DFT results

With r²SCAN + spin-orbit coupling, we obtain for conduction electrons in KBiO₂ (C2/c, no. 15) a Seebeck coefficient S at T = 300 K and doping concentration 1e+18 cm⁻³ of -457 μV/K, a Seebeck coefficient S at T = 300 K and doping concentration 1e+19 cm⁻³ of -262 μV/K, a Seebeck coefficient S at T = 300 K and doping concentration 1e+20 cm⁻³ of -95 μV/K and a Seebeck coefficient S at T = 300 K and doping concentration 1e+21 cm⁻³ of -22 μV/K. With r²SCAN + spin-orbit coupling, we obtain for conduction electrons in Cu₂In₂Se₃S (C2, no. 5) (remark: The undoped crystal's own electrons and holes change the coefficient by 10 μV/K or more up to 10¹⁸ per cm³ at 600 K and up to 10¹⁹ at 900 K, and the second set's often at heavier doping and lower temperature too. Those values hang on the gap, and on giving electrons and holes the same relaxation time. r2SCAN usually makes a gap too narrow. HSE06 gives these bands a gap of 0.85 eV) a Seebeck coefficient S at T = 300 K and doping concentration 1e+18 cm⁻³ of -130 μV/K and a Seebeck coefficient S at T = 300 K and doping concentration 1e+19 cm⁻³ of -51 μV/K. With r²SCAN + spin-orbit coupling, we obtain for p-type conduction in SrCa₂N₂ (P3̄m1, no. 164) a Seebeck coefficient S at T = 300 K and doping concentration 1e+18 cm⁻³ of 670 μV/K, a Seebeck coefficient S at T = 300 K and doping concentration 1e+19 cm⁻³ of 472 μV/K, a Seebeck coefficient S at T = 300 K and doping concentration 1e+20 cm⁻³ of 277 μV/K and a Seebeck coefficient S at T = 300 K and doping concentration 1e+21 cm⁻³ of 111 μV/K. Calculations on holes in TaO2F (Imma) with HSE06 + spin-orbit coupling yield a Seebeck coefficient S at T = 300 K and doping concentration 1e+18 cm⁻³ of 695 μV/K, a Seebeck coefficient S at T = 300 K and doping concentration 1e+19 cm⁻³ of 497 μV/K, a Seebeck coefficient S at T = 300 K and doping concentration 1e+20 cm⁻³ of 299 μV/K and a Seebeck coefficient S at T = 300 K and doping concentration 1e+21 cm⁻³ of 110 μV/K. With r²SCAN + spin-orbit coupling, we obtain for electrons in Sr2CaP4 (Fdd2) (remark: The undoped crystal's own electrons and holes change the coefficient by 10 μV/K or more up to 10¹⁸ per cm³ at 900 K, and the second set's often at heavier doping and lower temperature too. Those values hang on the gap, and on giving electrons and holes the same relaxation time. r2SCAN usually makes a gap too narrow. HSE06 gives these bands a gap of 1.50 eV) a Seebeck coefficient S at T = 300 K and doping concentration 1e+18 cm⁻³ of -508 μV/K, a Seebeck coefficient S at T = 300 K and doping concentration 1e+19 cm⁻³ of -317 μV/K, a Seebeck coefficient S at T = 300 K and doping concentration 1e+20 cm⁻³ of -156 μV/K and a Seebeck coefficient S at T = 300 K and doping concentration 1e+21 cm⁻³ of -52 μV/K. With HSE06 + spin-orbit coupling, we obtain for conduction electrons in Sr₅CaAl₂O₈F₂ (Fmm2, no. 42) a Seebeck coefficient S at T = 300 K and doping concentration 1e+18 cm⁻³ of -378 μV/K, a Seebeck coefficient S at T = 300 K and doping concentration 1e+19 cm⁻³ of -190 μV/K and a Seebeck coefficient S at T = 300 K and doping concentration 1e+20 cm⁻³ of -56 μV/K. Calculations on conduction electrons in YScIn₂O₆ (R3, no. 146) with r²SCAN + spin-orbit coupling yield a Seebeck coefficient S at T = 300 K and doping concentration 1e+18 cm⁻³ of -375 μV/K, a Seebeck coefficient S at T = 300 K and doping concentration 1e+19 cm⁻³ of -187 μV/K and a Seebeck coefficient S at T = 300 K and doping concentration 1e+20 cm⁻³ of -56 μV/K. Calculations on conduction electrons in HgCd₂Te₃ (Cc, no. 9) with r²SCAN + spin-orbit coupling (remark: The undoped crystal's own electrons and holes change the coefficient by 10 μV/K or more up to 10¹⁸ per cm³ at 900 K, and the second set's often at heavier doping and lower temperature too. Those values hang on the gap, and on giving electrons and holes the same relaxation time. r2SCAN usually makes a gap too narrow. HSE06 gives these bands a gap of 0.72 eV) yield a Seebeck coefficient S at T = 300 K and doping concentration 1e+18 cm⁻³ of -131 μV/K and a Seebeck coefficient S at T = 300 K and doping concentration 1e+19 cm⁻³ of -44 μV/K. Calculations on conduction electrons in zinc-blende ZnS with r²SCAN + spin-orbit coupling yield a Seebeck coefficient S at T = 300 K and doping concentration 1e+19 cm⁻³ of -116 μV/K and a Seebeck coefficient S at T = 300 K and doping concentration 1e+20 cm⁻³ of -31 μV/K. Calculations on holes in YScO3 (Imma) with HSE06 + spin-orbit coupling yield a Seebeck coefficient S at T = 300 K and doping concentration 1e+18 cm⁻³ of 527 μV/K, a Seebeck coefficient S at T = 300 K and doping concentration 1e+19 cm⁻³ of 331 μV/K, a Seebeck coefficient S at T = 300 K and doping concentration 1e+20 cm⁻³ of 152 μV/K and a Seebeck coefficient S at T = 300 K and doping concentration 1e+21 cm⁻³ of 48 μV/K. With r²SCAN + spin-orbit coupling, we obtain for p-type conduction in pyrite-type SiN₂ a Seebeck coefficient S at T = 300 K and doping concentration 1e+18 cm⁻³ of 663 μV/K, a Seebeck coefficient S at T = 300 K and doping concentration 1e+19 cm⁻³ of 465 μV/K, a Seebeck coefficient S at T = 300 K and doping concentration 1e+20 cm⁻³ of 268 μV/K and a Seebeck coefficient S at T = 300 K and doping concentration 1e+21 cm⁻³ of 91 μV/K. Calculations on conduction electrons in brownmillerite Sr₂In₂O₅ with HSE06 + spin-orbit coupling yield a Seebeck coefficient S at T = 300 K and doping concentration 1e+18 cm⁻³ of -350 μV/K, a Seebeck coefficient S at T = 300 K and doping concentration 1e+19 cm⁻³ of -166 μV/K and a Seebeck coefficient S at T = 300 K and doping concentration 1e+20 cm⁻³ of -47 μV/K. Calculations on conduction electrons in Sr₂Ti₇O₁₆ (R3̄, no. 148) with r²SCAN + spin-orbit coupling (remark: The electrons are so heavy that they may hop rather than move in bands, which the calculation assumes) yield a Seebeck coefficient S at T = 300 K and doping concentration 1e+18 cm⁻³ of -819 μV/K, a Seebeck coefficient S at T = 300 K and doping concentration 1e+19 cm⁻³ of -621 μV/K, a Seebeck coefficient S at T = 300 K and doping concentration 1e+20 cm⁻³ of -423 μV/K and a Seebeck coefficient S at T = 300 K and doping concentration 1e+21 cm⁻³ of -225 μV/K. Calculations on p-type conduction in Sr₃P₄ (Fdd2, no. 43) with r²SCAN + spin-orbit coupling (remark: The undoped crystal's own electrons and holes change the coefficient by 10 μV/K or more up to 10¹⁸ per cm³ at 900 K, and the second set's often at heavier doping and lower temperature too. Those values hang on the gap, and on giving electrons and holes the same relaxation time. r2SCAN usually makes a gap too narrow. HSE06 gives these bands a gap of 1.49 eV) yield a Seebeck coefficient S at T = 300 K and doping concentration 1e+18 cm⁻³ of 687 μV/K, a Seebeck coefficient S at T = 300 K and doping concentration 1e+19 cm⁻³ of 489 μV/K, a Seebeck coefficient S at T = 300 K and doping concentration 1e+20 cm⁻³ of 293 μV/K and a Seebeck coefficient S at T = 300 K and doping concentration 1e+21 cm⁻³ of 104 μV/K. Calculations on p-type conduction in AgGeF₅ (C2/c, no. 15) with HSE06 + spin-orbit coupling (remark: The holes are so heavy that they may hop rather than move in bands, which the calculation assumes) yield a Seebeck coefficient S at T = 300 K and doping concentration 1e+18 cm⁻³ of 861 μV/K, a Seebeck coefficient S at T = 300 K and doping concentration 1e+19 cm⁻³ of 663 μV/K, a Seebeck coefficient S at T = 300 K and doping concentration 1e+20 cm⁻³ of 464 μV/K and a Seebeck coefficient S at T = 300 K and doping concentration 1e+21 cm⁻³ of 264 μV/K. Calculations on electrons in AgZnPO4 (P21/c) with HSE06 + spin-orbit coupling yield a Seebeck coefficient S at T = 300 K and doping concentration 1e+18 cm⁻³ of -402 μV/K, a Seebeck coefficient S at T = 300 K and doping concentration 1e+19 cm⁻³ of -211 μV/K and a Seebeck coefficient S at T = 300 K and doping concentration 1e+20 cm⁻³ of -67 μV/K.